ScO2 [C2/m], C on O's site, site 4i at 0.4 0 0.55 by r²SCAN with HSE06 band edges → number of unpaired electrons in the +2 charge state 0.00, number of unpaired electrons in the +1 charge state 1, number of unpaired electrons in the 0 charge state 0.00
cadmium beryllium selenide (CdBe₂Se₃) [Fdd2, #43], Cdᵢ defect by r²SCAN with HSE06 band edges → number of unpaired electrons in the +2 charge state 0.00, number of unpaired electrons in the +1 charge state 1, number of unpaired electrons in the 0 charge state 0.00, number of unpaired electrons in the -1 charge state 1, number of unpaired electrons in the -2 charge state 0.00
BaRh₂Ge₄S₆ [Pbca, #61], N_S defect, on the 8c site with fractional coordinates (0.01, 0.11, 0.96) by r²SCAN with HSE06 band edges (remark: further charges may be stable) → number of unpaired electrons in the 0 charge state 1, number of unpaired electrons in the -1 charge state 0.00
Ti₃O₃N₂ [Cm, #8], Mn_Ti defect, Wyckoff position 2a (0.73, 0, 0.89) by r²SCAN with HSE06 band edges (remark: further charges may be stable) → number of unpaired electrons in the +3 charge state 0.00, number of unpaired electrons in the +1 charge state 2, number of unpaired electrons in the 0 charge state 3, number of unpaired electrons in the -1 charge state 4
barium telluride (BaTe) [P6₃/mmc, #194], Y_Ba defect by r²SCAN+rVV10 with HSE06 band edges (remark: further charges may be stable) → number of unpaired electrons in the +1 charge state 0.00, number of unpaired electrons in the 0 charge state 1
Bi₃(TeO₆)(BO₃) [P6₃, #173], Va_Te defect by r²SCAN with HSE06 band edges → number of unpaired electrons in the +4 charge state 0.00, number of unpaired electrons in the +3 charge state 1, number of unpaired electrons in the 0 charge state 0.00, number of unpaired electrons in the -1 charge state 1, number of unpaired electrons in the -2 charge state 0.00, number of unpaired electrons in the -4 charge state 0.00
LiNb6Cl19 [Pmma], Li vacancy by r²SCAN+rVV10 with HSE06 band edges → number of unpaired electrons in the 0 charge state 1, number of unpaired electrons in the -1 charge state 0.00
CaBi2Ta2O9 [Cmc21], Bi vacancy by r²SCAN with HSE06 band edges (remark: further charges may be stable) → number of unpaired electrons in the +3 charge state 0.00, number of unpaired electrons in the +2 charge state 1, number of unpaired electrons in the +1 charge state 2, number of unpaired electrons in the -3 charge state 0.00
PbZrO3 [Pbam], Pb vacancy, site 4h at 0.19 0.12 0.5 by r²SCAN with HSE06 band edges (remark: further charges may be stable; The perfect crystal gains by a distortion that a defect or a carrier set off in another calculation, so it is probably unstable at 0 K, and these numbers are for the undistorted form) → number of unpaired electrons in the -1 charge state 1, number of unpaired electrons in the -2 charge state 0.00
tantalum vanadium oxide (Ta₉VO₂₅) [I-4, #82], vanadium self-interstitial by r²SCAN with HSE06 band edges (remark: further charges may be stable) → number of unpaired electrons in the +5 charge state 0.00, number of unpaired electrons in the +4 charge state 1, number of unpaired electrons in the +3 charge state 2, number of unpaired electrons in the +2 charge state 3, number of unpaired electrons in the +1 charge state 2
silver zinc indium telluride (AgZn₂InTe₄) [I-42m, #121], Mn_Zn defect by r²SCAN+rVV10 with HSE06 band edges → number of unpaired electrons in the 0 charge state 5
defect chalcopyrite HgAl2Se4 [I-4], Se vacancy by r²SCAN with HSE06 band edges → number of unpaired electrons in the +2 charge state 0.00, number of unpaired electrons in the 0 charge state 0.00, number of unpaired electrons in the -1 charge state 1
SrAgAsO4 [Cmcm], Si on As's site by r²SCAN with HSE06 band edges (remark: further charges may be stable) → number of unpaired electrons in the 0 charge state 1, number of unpaired electrons in the -1 charge state 0.00
Ge₃O₄ [P4₂/mbc, #135], N_O defect, Wyckoff position 8h (0.1, 0.62, 0) by r²SCAN with HSE06 band edges (remark: further charges may be stable) → number of unpaired electrons in the 0 charge state 1, number of unpaired electrons in the -1 charge state 0.00
brookite TiO₂, Ta_Ti defect by r²SCAN with HSE06 band edges (remark: further charges may be stable) → number of unpaired electrons in the +1 charge state 0.00, number of unpaired electrons in the 0 charge state 1
silver scandium sulfide (AgScS₂) [P-3m1, #164], Mn_Sc defect by r²SCAN with HSE06 band edges → number of unpaired electrons in the +1 charge state 3, number of unpaired electrons in the 0 charge state 4, number of unpaired electrons in the -1 charge state 5
niobium selenide (Nb₂Se₉) [P-1, #2], Va_Se defect, Wyckoff site 2i, x = 0.23, y = 0.43, z = 0.09 by r²SCAN+rVV10 with HSE06 band edges (remark: further charges may be stable; From another starting structure this defect rearranged the whole cell, so a lower form exists, its energies are upper limits, and its levels may be wrong) → number of unpaired electrons in the +2 charge state 0.00, number of unpaired electrons in the +1 charge state 1, number of unpaired electrons in the 0 charge state 0.00, number of unpaired electrons in the -2 charge state 0.00
α-BeCl2 [Ibam], Ga on Be's site by r²SCAN+rVV10 with HSE06 band edges → number of unpaired electrons in the +1 charge state 0.00, number of unpaired electrons in the 0 charge state 1, number of unpaired electrons in the -1 charge state 0.00, number of unpaired electrons in the -3 charge state 0.00
ordered Sr₀.₂₅Ca₀.₇₅Te [Cmmm, #65], Teᵢ defect by r²SCAN+rVV10 with HSE06 band edges → number of unpaired electrons in the +1 charge state 1, number of unpaired electrons in the 0 charge state 0.00
silver magnesium tin selenide (Ag₂MgSnSe₄) [I-4, #82], Va_Sn defect by r²SCAN+rVV10 with HSE06 band edges (remark: further charges may be stable) → number of unpaired electrons in the +2 charge state 0.00, number of unpaired electrons in the +1 charge state 1, number of unpaired electrons in the -1 charge state 1
Mg₆GeO₈ [Fm-3m, #225], Sb_Ge defect by r²SCAN with HSE06 band edges (remark: further charges may be stable) → number of unpaired electrons in the +1 charge state 0.00, number of unpaired electrons in the 0 charge state 1
MgGeO3 [Pbca], F on O's site, site 8c at 0.03 0.69 0.49 by r²SCAN with HSE06 band edges → number of unpaired electrons in the +1 charge state 0.00, number of unpaired electrons in the 0 charge state 1, number of unpaired electrons in the -1 charge state 0.00
K3Al2As3 [P21/m], C on As's site, site 2e at 0.31 0.25 0.47 by r²SCAN+rVV10 with HSE06 band edges (remark: further charges may be stable) → number of unpaired electrons in the 0 charge state 1, number of unpaired electrons in the -1 charge state 0.00
zinc zirconium niobium oxide (ZnZrNb₂O₈) [P2, #3], N_O defect, Wyckoff 2e, x = 0.28, y = 0.8, z = 0.81 by r²SCAN with HSE06 band edges (remark: further charges may be stable) → number of unpaired electrons in the +3 charge state 2, number of unpaired electrons in the +1 charge state 0.00, number of unpaired electrons in the 0 charge state 1, number of unpaired electrons in the -1 charge state 0.00